r2SCAN+rVV10 run on bare Al(111), gain peak (mostly the C-O stretch of CO bonded to Al) in the infrared difference spectrum (after less before, reacting groups only, field normal to the surface, 20 cm-1 line width) of the step Ru(dmbd)(CO)3 → Ru(dmbd)(CO)2* + CO* (dmbd = 2,3-dimethylbutadiene), 1.1 nm² cell (remark: not checked against measurements; the product may have lower forms) finished: IR intensity gain per cell, expressed as a single line of equal peak height = 7.7 km/mol
r2SCAN+rVV10 run on uncovered (111) face of silver, gain peak (mostly the umbrella of CH3 bonded to Si) in the infrared difference spectrum (after less before, reacting groups only, field normal to the surface, 20 cm-1 line width) of the step SiMe3(NMe2) → SiMe3* + NMe2*, slab model with a cell area of 1.2 nm² (remark: not checked against measurements; the product may have lower forms) finished: IR intensity gain per cell, expressed as a single line of equal peak height = 1.1 km/mol